According to LC-ωPBE-D3(BJ)/SMD//B3LYP-D4, NH4⁺-assisted cleavage by F⁻ of the Si–O bond in a Si(OH)3-OSiH3 cluster representing SiO2 in water (3 further explicit waters, etchant at 1 mol/L, its parts already together, associative path) (remark: this method missed its lab check) has a largest free energy barrier at 25 °C measured from the reactants or any preceding minimum of 68.1 kJ mol⁻¹ and a log10 of the reaction rate per bond in 1/s from the Eyring equation at 25 °C with the preassociated etchant complex at 1 M of 0.9.
According to DFT-PBEsol, TiO2 in the rutile structure with Sc on 2 of the Ti sites and 1 O site left vacant in 8 formula units (lowest arrangement found, (110) film at +2% biaxial strain, space group Cm, the ideal rutile cell's axes a ≤ b) (remark: not checked against measurements; functionals disagree on whether it's polar; for one orientation of the dopants; undoped rutile TiO2 comes out much too soft; includes local shifts around the defects) has a site-averaged Ti polar displacement δ_a of 0.041 angstrom, a polar displacement parallel to b averaged over titanium sites of 0.044 angstrom and an avg. Ti polar shift ∥ c of 0.000 angstrom.